Simulation summary

layered hexagonal (held flat) Al0.67Sc0.33N with La on 16.7% of the cation sites, clamped to the wurtzite phase's (0001) plane at -2% biaxial strain, one quasi-random Al24Sc16La8N48 cell by r²SCAN+rVV10 -> N effective coordination number 3.0, average first-shell bond length of N 1.925 Å
a-InGaO (In:Ga = 2:1), metal atom (of those within 4 Å) whose 1s level changes most at interstitial H (charge +1) by HSE06 ΔSCF on r²SCAN geometries (remark: not checked against measurements; a learned potential made the glass; without the cell's charged background, about 0.2 eV higher per unit of positive charge; some sites include a lasting rearrangement of the glass) -> average In 3d chemical shift at 6 indium sites from the mean indium binding energy in the defect-free film 0.26 eV, In 3d BE shift vs. the defect-free film's In mean (lowest of 6 In sites) -0.22 eV, ΔBE(In 3d) relative to the In mean in the defect-free film (max of 6 In sites) 0.49 eV
gas-phase reaction Al(CH3CH(CH3)O)(CH3)2 + SiH(OSiH3)3 → AlH(CH3CH(CH3)O)(CH3) + Si(CH3)(OSiH3)3, second reactant: a molecular model of a hydride; surface modeled: silica by transition-state theory with Eckart tunneling on ωB97M-V//ωB97X-D3(BJ) (remark: not checked against measurements) -> decadic logarithm of the reaction rate constant in cm³ per molecule per second at 100 °C in the high-pressure limit -30.7, decadic logarithm of the reaction rate constant in cm³ per molecule per second at 200 °C in the high-pressure limit -27.9, decadic logarithm of the reaction rate constant in cm³ per molecule per second at 300 °C in the high-pressure limit -26.0, decadic logarithm of the reaction rate constant in cm³ per molecule per second at 400 °C in the high-pressure limit -24.7
gaseous Ru(C2Me2)(CO)4, name: (2-butyne)tetracarbonylruthenium by binary-encounter-Bethe (BEB) theory on Hartree-Fock orbitals with an ωB97M-V threshold (remark: not checked against measurements; Hartree-Fock's electronic state may differ from DFT's) -> 8 eV total electron ionisation (EI) cross-section 0.00291 Å², 10 eV total electron ionisation (EI) cross-section 0.532 Å², 12 eV total electron ionisation (EI) cross-section 1.45 Å², 15 eV total electron ionisation (EI) cross-section 3.15 Å², 20 eV total electron ionisation (EI) cross-section 7.09 Å², 30 eV total electron ionisation (EI) cross-section 14.7 Å²
a-In–Ga–Zn–O with cation ratio In:Ga:Zn = 5:1:6, O atom (bonded to 1 In, 1 Ga and 1 Zn; 2.93 Å from the defect) at interstitial H (charge -1; as H on metal; nearest metals Zn at 1.6 Å, Zn at 1.7 Å, In at 2.7 Å, In at 3.4 Å and Ga at 3.6 Å) by LAK on r²SCAN geometries (remark: such values missed their lab check; a learned potential made the glass; usually not the lowest form at this charge; includes a lasting rearrangement of the glass) -> electric quadrupole coupling constant C_Q of the O-17 nucleus 4.13 MHz
gas-phase dissociative ionization e⁻ + Ta(vinyl)Cl4 → TaCl4⁺ + C2H3 + 2 e⁻ by r²SCAN-D4//ωB97X-D3(BJ) (remark: not checked against measurements) -> thermodynamic threshold energy at 0 K 9.66 eV
CuAl (space group C2/m), Ni on Al's site, the 4i Al site whose nearest neighbor is Cu at 2.50 Å, cell with β = 125° by r²SCAN + defect scattering theory (remark: not checked against measurements) -> Tr(Δρ<sub>0</sub>)/(3c) (c → 0) 8.65 μΩ cm per at.%, dilute-limit defect resistivity per at.% for current along a 10.4 μΩ cm per at.%, b-axis residual resistivity per atomic percent in the dilute limit 6.80 μΩ cm per at.%, Δρ<sub>0</sub>,c per at.% in the dilute limit 8.20 μΩ cm per at.%
C (space group Fd-3m), interstitial C, in its lowest form at each charge by r2SCAN -> lowest eigenvalue of the elastic dipole tensor in charge state +1, with the Fermi level at the VBM (positive for lattice expansion) 9.8 eV, elastic dipole P<sub>mid</sub> (intermediate eigenvalue, positive for outward expansion of the crystal), charge +1, E<sub>F</sub> = VBM 25.3 eV, maximum eigenvalue of the elastic dipole tensor P<sub>ij</sub> for q = +1 and E<sub>F</sub> = E<sub>VBM</sub> (positive = expansive) 55.1 eV
p(2×2)-reconstructed Si(100) slab (initially adsorbate-free, tilted dimers) with Cl added at a surface density of 6.8 nm⁻², recoil ejection of SiCl from the surface, SiCl with 3 Si-Si bonds to the surface given 9.526 eV of translational energy straight out along the normal, its Si starting 1.94 Å under the highest atom, single run in a 1.18 nm² cell at 0 K by r²SCAN molecular dynamics -> perpendicular kinetic energy E<sub>⊥</sub> of SiCl at 120.14 fs 0.83 eV, perpendicular kinetic energy E<sub>⊥</sub> of SiCl at 153.33 fs 0.59 eV
isolated Cu adatom on W(110) with 25% Mn in the top layer by r²SCAN+rVV10 (remark: not checked against measurements; the added element's arrangement is assumed) -> minimum activation energy for surface diffusion by hopping 0.408 eV
the second transition state in the aqueous cleavage of the Si-O bond of Si(OSi(OH)3)F2-OSi(OH)3 (a cluster model of SiO2) by HF with H3O⁺, 3 further explicit waters, etchant at 1 mol/L, its parts already together, associative path; at this point: H transfer by ωB97M-V/SMD//B3LYP-D4 -> Wiberg bond index of the Si–O bond to the leaving group 0.43, IAO partial charge of the central Si 2.04 e, IAO charge on the leaving O -0.90 e
SiCl2I2 adsorbed on Si-terminated hexagonal MoSi2(10-11) by RPBE//rev-vdW-DF2 (remark: the same calculation in rev-vdW-DF2 missed its lab check) -> adsorption energy, with more negative values meaning stronger binding 0.29 eV, E<sub>f</sub> (vs. HCl(g), SiH<sub>4</sub>(g), HI(g), H<sub>2</sub>(g)) -2.21 eV
gas-phase dissociation Mo(NtBu)(OH)2 → Mo(OH)2 + NtBu by PBE0-D3(BJ)//ωB97X-D3(BJ) (remark: not checked against measurements; a ground state's spin is unsure) -> bond strength (BDE, 0 K) 4.52 eV
adsorbate-free Ge(100) with buckled Ge-Ge dimers in a p(2×2) arrangement, surface Ge atom (bonded to 3 Ge, and to Al of the adsorbate; 0.2 Å below the adsorbate-free surface's top heavy atom; one of 2 alike) beside reacted AlMe2Cl (split into CH3AlCl (on Ge) and CH3 (on Ge)), surface concentration Γ = 0.78 nm⁻² by PBEsol ΔSCF on r²SCAN+rVV10 geometries (remark: its lab check passed, but had no case like this; a 3p hole stands in for the 3d one; other products may be lower) -> Ge 3d5/2 BE (vs. E<sub>vac</sub> of the adsorbate-free surface, one-point calibration to experiment) 33.33 eV, binding energy offset of the germanium 3d5/2 photoemission peak from the substrate's own peak -0.49 eV
beta-Si<sub>3</sub>N<sub>4</sub> (space group P6<sub>3</sub>/m), P–P complex (PSi–PSi), lowest-energy configuration for each charge state by r2SCAN (remark: not checked against measurements) -> lowest eigenvalue of the elastic dipole tensor in charge state -2, with the Fermi level at the VBM (positive for lattice expansion) 2.6 eV, elastic dipole P<sub>mid</sub> (intermediate eigenvalue, positive for outward expansion of the crystal), charge -2, E<sub>F</sub> = VBM 7.1 eV, maximum eigenvalue of the elastic dipole tensor P<sub>ij</sub> for q = -2 and E<sub>F</sub> = E<sub>VBM</sub> (positive = expansive) 10.4 eV
the aqueous cleavage of the Si-O bond of Si(OH)2F-OSiH3 (a cluster model of SiO2) by OH⁻, 1 further explicit water, etchant at 1 mol/L, associative path by PBE0-D3(BJ)/SMD//B3LYP-D4 (remark: this method missed its lab check; with so few waters the separated reactants lie too high, so the etchant seems too reactive) -> Δ‡G at 25 °C (greatest increase from the reactants or any preceding local minimum) 52.4 kJ/mol, log₁₀(k<sub>TST</sub>/s⁻¹) per bond (25 °C, [etchant] = 1 M) 3.6
rocksalt MgO, substitutional N on the O site (NO), charge state q = 0, spin S = 1/2, defect density 1×10²⁰ cm⁻³ by r²SCAN + T-matrix and Boltzmann transport (remark: this method missed its lab check; leaves out scattering by the defect's spin or reorientation; the change in the bonds probably reaches beyond the atoms calculated) -> mean inverse phonon lifetime at 2 THz from the defect mass difference alone 0.00055 ns⁻¹, mean inverse phonon lifetime at 3 THz from the defect mass difference alone 0.0026 ns⁻¹, mean inverse phonon lifetime at 4 THz from the defect mass difference alone 0.0078 ns⁻¹, mean inverse phonon lifetime at 6 THz from the defect mass difference alone 0.033 ns⁻¹, mean inverse phonon lifetime at 8 THz from the defect mass difference alone 0.050 ns⁻¹, mean inverse phonon lifetime at 12 THz from the defect mass difference alone 3.4 ns⁻¹
atomic H on CH-precovered Ru(0001) (13.8 CH/nm²), 1.02 nm² surface supercell by rev-vdW-DF2 -> nearest-neighbour H_ads–Ru_surf distance 1.88 Å
gas-phase ion-pair formation e⁻ + Se(NMe2)2 → Se(NMe2)⁺ + NMe2⁻ + e⁻ by CCSD(T)//ωB97X-D3(BJ) (remark: not checked against measurements) -> thermodynamic threshold energy at 0 K 8.98 eV
wurtzite AlN (space group P6<sub>3</sub>mc), substitutional Si on the N site (SiN), charge +1, spin 1, about Cs symmetry, nucleus: Al with 3 N at 1.84 to 1.87 Å and 1 Si at 2.31 Å, 2.31 Å from the atom with the most spin, mean of 2 alike by r²SCAN on HSE06 geometries (remark: the isotropic part lacks core polarization) -> a<sub>iso</sub>(²⁷Al) 32.9 MHz, ²⁷Al anisotropic hyperfine constant b (A∥ = a + 2b) 8.25 MHz
gas-phase reaction GaMe2(SiCl3) → GaMe2 + SiCl3 by PBE0-D3(BJ) -> d<sub>reactant</sub>(Ga-Si), leaving ligand 2.420 Å, total Mayer-Wiberg bond order to the leaving ligand 0.84, relaxed force constant (1/compliance constant) of the scissile bond 127 N/m, net charge on the dissociating ligand in the undissociated reactant from Bader analysis -0.35 e, unrelaxed electronic dissociation energy 307 kJ/mol
reaction SnOCl⁺(g, rearranged) → SnCl⁺(g) + O(g) by ωB97M-V//ωB97X-D3(BJ) (remark: not checked against measurements) -> dissociation energy at 0 K 1.87 eV
aqueous-phase [In(C<sub>3</sub>H<sub>5</sub>NO<sub>2</sub>S)(H<sub>2</sub>O)<sub>4</sub>]+, distorted octahedral, singlet, ligand bound by 1 amine N and 1 thiol S; ligand, in any protonation state: L-cysteinate by ωB97M-V/SMD//B3LYP-D4 with no outer waters -> IAO partial charge of In 1.41 e, intrinsic atomic orbital charge on the L-cysteinate ligand -1.00 e, average intrinsic atomic orbital (IAO) charge per coordinated water molecule 0.15 e, intrinsic atomic orbital (IAO) charge of the most positive hydrogen 0.441 e
a-In–Ga–Zn–O with cation ratio In:Ga:Zn = 10:1:1, In atom (bonded to 6 O; to 5 O without the defect; 3.98 Å from the defect) at interstitial H (charge -1; as H on metal; nearest metals In at 1.7 Å, In at 2.2 Å, Zn at 2.3 Å, Zn at 3.4 Å and In at 3.5 Å) by LAK on r²SCAN geometries (remark: such values missed their lab check, which had only other elements; a learned potential made the glass; usually not the lowest form at this charge; includes a lasting rearrangement of the glass) -> C_Q(¹¹⁵In) -309 MHz